DFT results

| compound | case | method | remark | E(+2/+1) − E<sub>V</sub>, with E<sub>V</sub> of In<sub>0.5</sub>Ga<sub>0.5</sub>As [eV] |
|---|---|---|---|---|
| Ga_As near the interface of Al<sub>2</sub>O<sub>3</sub>-capped, cation-terminated In<sub>0.5</sub>Ga<sub>0.5</sub>As(001) | 4.7 Å into the In0.5Ga0.5As from interface 2, the lower cation-terminated (001) face of In0.5Ga0.5As against Al2O3, at a site bonded to 2 Ga + 2 In | HISS | one site in one model; one charge is only metastable; not converged with the cell's size; the same calculation in HSE06 missed its lab check | -0.14 |